DFT results

r²SCAN run on cubic Cu (Fm-3m), substitutional F-P pair (both on Cu sites), 108-site supercell, 3.05 Å apart, on lattice sites 2.53 Å apart, sharing no host neighbours finished: relaxation volume difference ΔΩ_rel (pair minus sum of isolated defects) = -0.1 Å³, largest displacement among the host lattice atoms = 0.09 Å, F Bader charge = -0.75 e, d_min(F-Cu) = 2.15 Å, off-center displacement of F = 0.48 Å, P Bader charge = -0.56 e